Simulation summary

Task: estimate the HSE06 result for Ga2ScLa (P4/mmm) (uniaxially strained by -0.5% along [001]).
Answer: electronic density of states near the Fermi level (within about 0.2 eV) 0.450 states/eV per atom and average electron speed at the Fermi level 5.000 10⁵ m/s

Task: estimate the AM05 result for SrIr3Ga2 (P6/mmm).
Answer: enthalpy of formation -0.4 eV per atom

Task: estimate the r2SCAN result for Li2RbCsTe2 (P4mm).
Answer: V/N 34 Å³/atom

Q: What does PBEsol give for Pt (platinum)?
A: The theoretical density is 21.57 g/cm³, the nearest-neighbor distance averaged over all atoms is 2.769 Å, the a is 3.916 Å and the average Pt-site bond length (12 nearest neighbors) is 2.769 Å.
Experimentally, Pt (Fm-3m) has a density of 21.4 g/cm³ (fcc, 293 K) and a = 3.923 Å (cubic, 300 K).

Q: What does r2SCAN give for InNa3I6 (R-3)?
A: The V/N is 38 Å³/atom.

Task: estimate the PBEsol+DMFT result for LaNiSn (P4/nmm).
Answer: largest lasting magnetic moment of any d shell in the paramagnetic regime 0.030 μ_B, maximum instantaneous local moment of a d shell 0.992 μ_B and quasiparticle mass renormalization 1.096

Q: What does r2SCAN give for TiZr5C3 (R3) (on the lattice of TiTa5C3)?
A: The electronic density of states near the Fermi level (within about 0.2 eV) is 0.647 states/eV per atom.

Task: estimate the PBEsol+D3 result for SnMgLi2Se2Te2 (C2).
Answer: enthalpy of formation -0.8 eV per atom

Q: What does HSE06 give for In2CuLiTe4 (I-42m)?
A: The V/N is 32 Å³/atom.

Task: estimate the r2SCAN+SOC result for MgYSn2 (P4/mmm).
Answer: electronic density of states near the Fermi level (within about 0.2 eV) 0.433 states/eV per atom and average electron speed at the Fermi level 7.381 10⁵ m/s

Task: estimate the HSE06 result for MgWRh2 (P4/mmm).
Answer: electronic density of states near the Fermi level (within about 0.2 eV) 0.462 states/eV per atom, average electron speed at the Fermi level 6.788 10⁵ m/s, polycrystalline shear modulus in the Voigt-Reuss-Hill approximation 104.6 GPa, Young's modulus (Voigt–Reuss–Hill average) 264.1 GPa, stiffness matrix element C11 377.1 GPa and stiffness matrix element C12 93.33 GPa

Q: What does r2SCANh give for InGa4P2As3 (R3m) (-1.2% biaxial strain in the (0001) plane)?
A: The computed minimum direct energy gap is 1.665 eV, the strain energy is 3.655 meV/atom and the average in-plane normal stress (+ tensile, − compressive) is -2.194 GPa.